According to r2SCAN, Sc$_{3}$Ge$_{7}$ [Cmmm] has an ω$_{p}$ of 4.60 eV, an rms electron group velocity at E$_{F}$ of 6.87 ×10⁵ m/s, a λ × ρ$_{0}$ of 17.3 ×10⁻¹⁶ Ω m², a plasma frequency along the direction where it is lowest of 3.13 eV, an ω$_{p}$,max of 5.46 eV and a best-axis ρλ of 12.9 ×10⁻¹⁶ Ω m².
At the r2SCAN+rVV10 level, K3NaU2Se6 [C2/m] shows an ω$_{p}$ of 0.35 eV, an rms electron group velocity at E$_{F}$ of 1.07 ×10⁵ m/s, a λ × ρ$_{0}$ of 452 ×10⁻¹⁶ Ω m², a plasma frequency along the direction where it is lowest of 0.06 eV, an ω$_{p}$,max of 0.46 eV and a best-axis ρλ of 271 ×10⁻¹⁶ Ω m².
At the r2SCAN level, Rh$_{2}$IrZn$_{8}$ [Immm] shows an ω$_{p}$ of 4.77 eV, an rms electron group velocity at E$_{F}$ of 7.13 ×10⁵ m/s, a λ × ρ$_{0}$ of 16.0 ×10⁻¹⁶ Ω m², a plasma frequency along the direction where it is lowest of 3.25 eV, an ω$_{p}$,max of 6.33 eV and a best-axis ρλ of 9.15 ×10⁻¹⁶ Ω m².
At the r2SCAN level, La$_{3}$Zn$_{2}$Ge [P-3m1] shows an ω$_{p}$ of 3.00 eV, an rms electron group velocity at E$_{F}$ of 3.11 ×10⁵ m/s, a λ × ρ$_{0}$ of 21.1 ×10⁻¹⁶ Ω m², a plasma frequency along the direction where it is lowest of 2.97 eV, an ω$_{p}$,max of 3.05 eV and a best-axis ρλ of 19.4 ×10⁻¹⁶ Ω m².
At the r2SCAN level, Mg4Au2In5 [P2/m] shows an ω$_{p}$ of 6.35 eV, an rms electron group velocity at E$_{F}$ of 10.2 ×10⁵ m/s, a λ × ρ$_{0}$ of 13.1 ×10⁻¹⁶ Ω m², a plasma frequency along the direction where it is lowest of 5.76 eV, an ω$_{p}$,max of 7.19 eV and a best-axis ρλ of 11.0 ×10⁻¹⁶ Ω m².
At the r2SCAN level, CaAuInAl [Cmc2$_{1}$] shows an ω$_{p}$ of 4.31 eV, an rms electron group velocity at E$_{F}$ of 7.48 ×10⁵ m/s, a λ × ρ$_{0}$ of 21.6 ×10⁻¹⁶ Ω m², a plasma frequency along the direction where it is lowest of 3.59 eV, an ω$_{p}$,max of 5.16 eV and a best-axis ρλ of 15.5 ×10⁻¹⁶ Ω m².
According to r2SCAN, SrZr$_{3}$N$_{4}$ [P6$_{3}$/mmc] has an ω$_{p}$ of 4.32 eV, an rms electron group velocity at E$_{F}$ of 6.45 ×10⁵ m/s, a λ × ρ$_{0}$ of 17.8 ×10⁻¹⁶ Ω m², a plasma frequency along the direction where it is lowest of 3.57 eV, an ω$_{p}$,max of 4.66 eV and a best-axis ρλ of 15.1 ×10⁻¹⁶ Ω m².
According to r2SCAN, TiNb2Rh9 [P4/mmm] has an ω$_{p}$ of 5.42 eV, an rms electron group velocity at E$_{F}$ of 5.50 ×10⁵ m/s, a λ × ρ$_{0}$ of 9.67 ×10⁻¹⁶ Ω m², a plasma frequency along the direction where it is lowest of 5.05 eV, an ω$_{p}$,max of 5.60 eV and a best-axis ρλ of 8.95 ×10⁻¹⁶ Ω m².
According to r2SCAN, Ni$_{5}$ZnGa$_{2}$ [I4/mmm] has an ω$_{p}$ of 5.02 eV, an rms electron group velocity at E$_{F}$ of 4.67 ×10⁵ m/s, a λ × ρ$_{0}$ of 9.41 ×10⁻¹⁶ Ω m², a plasma frequency along the direction where it is lowest of 3.94 eV, an ω$_{p}$,max of 5.49 eV and a best-axis ρλ of 7.69 ×10⁻¹⁶ Ω m².
At the r2SCAN level, TiRhPdAu [Pmmm] shows an ω$_{p}$ of 2.55 eV, an rms electron group velocity at E$_{F}$ of 4.64 ×10⁵ m/s, a λ × ρ$_{0}$ of 40.5 ×10⁻¹⁶ Ω m², a plasma frequency along the direction where it is lowest of 2.32 eV, an ω$_{p}$,max of 2.81 eV and a best-axis ρλ of 35.5 ×10⁻¹⁶ Ω m².
According to r2SCAN, TiFeZn$_{4}$ [F-43m] has an ω$_{p}$ of 3.48 eV, an rms electron group velocity at E$_{F}$ of 4.16 ×10⁵ m/s, a λ × ρ$_{0}$ of 18.1 ×10⁻¹⁶ Ω m² and a current spin polarization of 12 %.
At the r2SCAN level, Hf$_{2}$Pt$_{3}$ [I4/mmm] shows an ω$_{p}$ of 4.88 eV, an rms electron group velocity at E$_{F}$ of 6.30 ×10⁵ m/s, a λ × ρ$_{0}$ of 13.4 ×10⁻¹⁶ Ω m², a plasma frequency along the direction where it is lowest of 4.12 eV, an ω$_{p}$,max of 5.21 eV and a best-axis ρλ of 11.7 ×10⁻¹⁶ Ω m².
At the r2SCAN level, Gd3Pt4 [R-3] shows an ω$_{p}$ of 2.75 eV, an rms electron group velocity at E$_{F}$ of 4.16 ×10⁵ m/s, a λ × ρ$_{0}$ of 29.4 ×10⁻¹⁶ Ω m², a plasma frequency along the direction where it is lowest of 2.45 eV, an ω$_{p}$,max of 3.27 eV and a best-axis ρλ of 22.0 ×10⁻¹⁶ Ω m².
At the r2SCAN level, Sc$_{2}$SbO [Pmmn] shows an ω$_{p}$ of 3.39 eV, an rms electron group velocity at E$_{F}$ of 4.43 ×10⁵ m/s, a λ × ρ$_{0}$ of 19.8 ×10⁻¹⁶ Ω m², a plasma frequency along the direction where it is lowest of 0.89 eV, an ω$_{p}$,max of 4.19 eV and a best-axis ρλ of 12.8 ×10⁻¹⁶ Ω m².
According to r2SCAN, Ag$_{4}$Zn$_{5}$Al$_{2}$ [P2/m] has an ω$_{p}$ of 6.38 eV, an rms electron group velocity at E$_{F}$ of 10.3 ×10⁵ m/s, a λ × ρ$_{0}$ of 13.5 ×10⁻¹⁶ Ω m², a plasma frequency along the direction where it is lowest of 5.81 eV, an ω$_{p}$,max of 6.81 eV and a best-axis ρλ of 12.5 ×10⁻¹⁶ Ω m².
At the r2SCAN level, Y$_{4}$PtTeS$_{2}$ [P2/m] shows an ω$_{p}$ of 2.94 eV, an rms electron group velocity at E$_{F}$ of 3.62 ×10⁵ m/s, a λ × ρ$_{0}$ of 21.9 ×10⁻¹⁶ Ω m², a plasma frequency along the direction where it is lowest of 2.51 eV, an ω$_{p}$,max of 3.20 eV and a best-axis ρλ of 19.2 ×10⁻¹⁶ Ω m².
At the r2SCAN level, ScCoCuGa [F-43m] shows an ω$_{p}$ of 3.87 eV, an rms electron group velocity at E$_{F}$ of 4.38 ×10⁵ m/s and a λ × ρ$_{0}$ of 15.7 ×10⁻¹⁶ Ω m².
According to r2SCAN, KAu$_{4}$Sn$_{2}$ [I-4c2] has an ω$_{p}$ of 4.56 eV, an rms electron group velocity at E$_{F}$ of 7.74 ×10⁵ m/s, a λ × ρ$_{0}$ of 19.2 ×10⁻¹⁶ Ω m², a plasma frequency along the direction where it is lowest of 4.09 eV, an ω$_{p}$,max of 5.37 eV and a best-axis ρλ of 13.8 ×10⁻¹⁶ Ω m².
At the r2SCAN level, TiRhGe [P-62m] shows an ω$_{p}$ of 2.39 eV, an rms electron group velocity at E$_{F}$ of 1.99 ×10⁵ m/s, a λ × ρ$_{0}$ of 18.6 ×10⁻¹⁶ Ω m², a plasma frequency along the direction where it is lowest of 1.92 eV, an ω$_{p}$,max of 3.13 eV and a best-axis ρλ of 12.3 ×10⁻¹⁶ Ω m².
According to r2SCAN, Sr3PtAg [Cmmm] has an ω$_{p}$ of 1.86 eV, an rms electron group velocity at E$_{F}$ of 4.31 ×10⁵ m/s, a λ × ρ$_{0}$ of 64.4 ×10⁻¹⁶ Ω m², a plasma frequency along the direction where it is lowest of 1.66 eV, an ω$_{p}$,max of 2.00 eV and a best-axis ρλ of 56.7 ×10⁻¹⁶ Ω m².
At the r2SCAN level, WRu$_{3}$ [Imm2] shows an ω$_{p}$ of 6.40 eV, an rms electron group velocity at E$_{F}$ of 5.37 ×10⁵ m/s, a λ × ρ$_{0}$ of 6.77 ×10⁻¹⁶ Ω m², a plasma frequency along the direction where it is lowest of 5.99 eV, an ω$_{p}$,max of 6.77 eV and a best-axis ρλ of 6.24 ×10⁻¹⁶ Ω m².
According to r2SCAN, Ti$_{2}$PdCuGa$_{2}$ [P-6m2] has an ω$_{p}$ of 3.68 eV, an rms electron group velocity at E$_{F}$ of 4.38 ×10⁵ m/s, a λ × ρ$_{0}$ of 16.8 ×10⁻¹⁶ Ω m², a plasma frequency along the direction where it is lowest of 2.81 eV, an ω$_{p}$,max of 4.98 eV and a best-axis ρλ of 9.92 ×10⁻¹⁶ Ω m².
According to r2SCAN, Hf2TiZnN [P4/mmm] has an ω$_{p}$ of 3.19 eV, an rms electron group velocity at E$_{F}$ of 3.56 ×10⁵ m/s, a λ × ρ$_{0}$ of 18.3 ×10⁻¹⁶ Ω m², a plasma frequency along the direction where it is lowest of 3.05 eV, an ω$_{p}$,max of 3.27 eV and a best-axis ρλ of 17.6 ×10⁻¹⁶ Ω m².
According to r2SCAN+rVV10, BaBiSb [P2$_{1}$/m] has an ω$_{p}$ of 1.15 eV, an rms electron group velocity at E$_{F}$ of 3.97 ×10⁵ m/s, a λ × ρ$_{0}$ of 156 ×10⁻¹⁶ Ω m², a plasma frequency along the direction where it is lowest of 0.84 eV, an ω$_{p}$,max of 1.42 eV and a best-axis ρλ of 117 ×10⁻¹⁶ Ω m².
According to r2SCAN+rVV10, Rb3Ce2SnS6 [C2/m] has an ω$_{p}$ of 0.02 eV, an rms electron group velocity at E$_{F}$ of 0.01 ×10⁵ m/s, a plasma frequency along the direction where it is lowest of 0.01 eV and an ω$_{p}$,max of 0.02 eV.
According to r2SCAN+rVV10, Ba$_{8}$Au$_{2}$O [C2/m] has an ω$_{p}$ of 1.32 eV, an rms electron group velocity at E$_{F}$ of 2.16 ×10⁵ m/s, a λ × ρ$_{0}$ of 65.8 ×10⁻¹⁶ Ω m², a plasma frequency along the direction where it is lowest of 1.21 eV, an ω$_{p}$,max of 1.40 eV and a best-axis ρλ of 57.0 ×10⁻¹⁶ Ω m².
At the r2SCAN level, CaAg2Ga [R-3m] shows an ω$_{p}$ of 6.06 eV, an rms electron group velocity at E$_{F}$ of 9.17 ×10⁵ m/s, a λ × ρ$_{0}$ of 13.0 ×10⁻¹⁶ Ω m², a plasma frequency along the direction where it is lowest of 4.84 eV, an ω$_{p}$,max of 6.58 eV and a best-axis ρλ of 11.6 ×10⁻¹⁶ Ω m².
According to r2SCAN+rVV10, NiTe [R-3m] has an ω$_{p}$ of 4.89 eV, an rms electron group velocity at E$_{F}$ of 5.29 ×10⁵ m/s, a λ × ρ$_{0}$ of 11.2 ×10⁻¹⁶ Ω m², a plasma frequency along the direction where it is lowest of 3.96 eV, an ω$_{p}$,max of 5.29 eV and a best-axis ρλ of 9.98 ×10⁻¹⁶ Ω m².
According to r2SCAN+rVV10, BaAlBi2 [P4/nmm] has an ω$_{p}$ of 4.05 eV, an rms electron group velocity at E$_{F}$ of 7.04 ×10⁵ m/s, a λ × ρ$_{0}$ of 24.3 ×10⁻¹⁶ Ω m², a plasma frequency along the direction where it is lowest of 1.80 eV, an ω$_{p}$,max of 4.79 eV and a best-axis ρλ of 18.4 ×10⁻¹⁶ Ω m².
At the r2SCAN level, CaAu$_{4}$Ga$_{4}$ [P4$_{2}$/nmc] shows an ω$_{p}$ of 4.78 eV, an rms electron group velocity at E$_{F}$ of 7.06 ×10⁵ m/s, a λ × ρ$_{0}$ of 16.2 ×10⁻¹⁶ Ω m², a plasma frequency along the direction where it is lowest of 3.77 eV, an ω$_{p}$,max of 5.22 eV and a best-axis ρλ of 13.7 ×10⁻¹⁶ Ω m².
According to r2SCAN, La2NiIr3Sb4 [P-4m2] has an ω$_{p}$ of 3.57 eV, an rms electron group velocity at E$_{F}$ of 4.05 ×10⁵ m/s, a λ × ρ$_{0}$ of 16.7 ×10⁻¹⁶ Ω m², a plasma frequency along the direction where it is lowest of 2.37 eV, an ω$_{p}$,max of 4.03 eV and a best-axis ρλ of 13.4 ×10⁻¹⁶ Ω m².
According to r2SCAN, Ta$_{3}$CrGa$_{2}$C$_{2}$ [P3m1] has an ω$_{p}$ of 3.23 eV, an rms electron group velocity at E$_{F}$ of 3.89 ×10⁵ m/s, a λ × ρ$_{0}$ of 21.6 ×10⁻¹⁶ Ω m², a plasma frequency along the direction where it is lowest of 0.87 eV, an ω$_{p}$,max of 3.91 eV and a best-axis ρλ of 15.0 ×10⁻¹⁶ Ω m².